formula & symmetry & system & method & remark & result \\
\hline
palladium diantimonide & Pa$\bar{3}$ & - & LDA & - & density of states within about 0.4 eV of the Fermi energy 0.319 states/eV per atom \\
spinel cadmium ferrite & Fd$\bar{3}$m & - & LDA & not the ground state & density of states within about 0.4 eV of the Fermi energy 0.503 states/eV per atom; spin polarization around the Fermi energy -1.69 %; largest single-site spin moment (m$_{max}$) 4.109 μB \\
LiF2 & Cmce & - & r²SCAN+rVV10 & - & density of states within about 0.4 eV of the Fermi energy 0.153 states/eV per atom; highest zone-center phonon frequency of the computed cell 494.0 cm^-1 \\
Ti$_3$Ta$_3$Al$_2$C$_4$ & P$\bar{3}$m1 & -0.8% equibiaxial strain in (11$\bar{2}$0) & PBEsol & - & density of states within about 0.4 eV of the Fermi energy 0.290 states/eV per atom \\
TaPI & P$\bar{6}$m2 & P$\bar{6}$m2 ordered phase, 30% dissimilar pairs & r²SCAN+D3(BJ) & - & density of states within about 0.4 eV of the Fermi energy 0.598 states/eV per atom \\
TiRuSi & Pnma & - & PBE & - & density of states within about 0.4 eV of the Fermi energy 0.584 states/eV per atom \\
HfZr$_2$NbO$_8$ & P$\bar{4}$m2 & - & PBE & doubtful & density of states within about 0.4 eV of the Fermi energy 0.253 states/eV per atom \\
TaNb$_2$N$_3$ & C2/m & at 10 gigapascals & PBEsol & - & density of states within about 0.4 eV of the Fermi energy 0.401 states/eV per atom \\
La$_3$Sn$_4$ & Cmcm & -2.25% strain along [010], no Poisson relaxation & PBE & - & density of states within about 0.4 eV of the Fermi energy 0.531 states/eV per atom; ΔE vs. the undeformed cell 5.271 meV per atom; σ$_{uniaxial}$ (tensile > 0) -2.411 GPa \\
AlB$_5$N$_5$P & P3m1 & - & r²SCAN+D3(BJ) & - & density of states within about 0.4 eV of the Fermi energy 0.262 states/eV per atom \\
TaCo4Al & P-3m1 & spins alternating (11-20) planes & PBEsol & doubtful: the cell isn't fully relaxed & density of states within about 0.4 eV of the Fermi energy 1.203 states/eV per atom; spin polarization around the Fermi energy -14.27 %; largest single-site spin moment (m$_{max}$) 0.892 μB; E − E(FM start) 0.26 meV per Co atom \\
La11Ni4In9 & Cmmm & +3.38% shear strain between [001] and [010] & revPBE & - & density of states within about 0.4 eV of the Fermi energy 0.732 states/eV per atom \\
WSMoO$_9$ & P2/m & - & PBEsol & doubtful & density of states within about 0.4 eV of the Fermi energy 0.152 states/eV per atom \\
Ge$_3$Si$_5$C$_5$Sn$_3$ & P3m1 & - & rev-vdW-DF2 & - & density of states within about 0.4 eV of the Fermi energy 0.161 states/eV per atom \\
SnSi$_5$ & P$\bar{3}$m1 & at the lattice parameters of GeSi$_5$ & PBEsol & - & density of states within about 0.4 eV of the Fermi energy 0.110 states/eV per atom \\
Ba$_3$ReH$_7$ & P6$_3$/mmc & at the lattice parameters of Ca$_3$ReH$_7$ & WC & - & density of states within about 0.4 eV of the Fermi energy 0.235 states/eV per atom \\
ordered Ba$_{1.5}$Sr$_{1.5}$MnN$_3$ & P$\bar{6}$ & under biaxial strain of +4.5% in the (0001) plane, other dimensions fixed & revPBE & - & density of states within about 0.4 eV of the Fermi energy 0.437 states/eV per atom; spin polarization around the Fermi energy 62.80 %; largest single-site spin moment (m$_{max}$) 1.227 μB \\
Ti$_3$Ta$_5$C$_4$ & P3m1 & - & SCAN & - & density of states within about 0.4 eV of the Fermi energy 0.605 states/eV per atom \\
MnFeNi & Cm & +0.75% uniaxial strain parallel to [010] & PBE & - & density of states within about 0.4 eV of the Fermi energy 1.351 states/eV per atom; largest single-site spin moment (m$_{max}$) 1.951 μB; ΔE vs. the undeformed cell 0.593 meV per atom; σ$_{uniaxial}$ (tensile > 0) 2.335 GPa \\
V$_3$W$_4$N$_7$ & P3m1 & +0.8% uniaxial strain parallel to [0001] & PBEsol & - & density of states within about 0.4 eV of the Fermi energy 0.422 states/eV per atom; ΔE vs. the undeformed cell 1.374 meV per atom; σ$_{uniaxial}$ (tensile > 0) 5.940 GPa \\
Sn$_3$MoS$_2$Se$_6$ & P3m1 & - & PBEsol & - & density of states within about 0.4 eV of the Fermi energy 0.406 states/eV per atom \\
Ti2AlN3 & P63mc & - & LAK & - & density of states within about 0.4 eV of the Fermi energy 0.365 states/eV per atom \\
WSnS$_4$ & Imma & under biaxial strain of -3% in the (001) plane, other dimensions fixed & PBEsol & - & density of states within about 0.4 eV of the Fermi energy 0.406 states/eV per atom; ΔE vs. the undeformed cell 12.77 meV per atom; average in-plane stress (σ$_{xx}$ + σ$_{yy}$)/2 (tensile > 0) -3.191 GPa \\
Pt6CoNiSi8 & Cm & +3% biaxial strain in the (001) plane & LDA & - & density of states within about 0.4 eV of the Fermi energy 0.299 states/eV per atom \\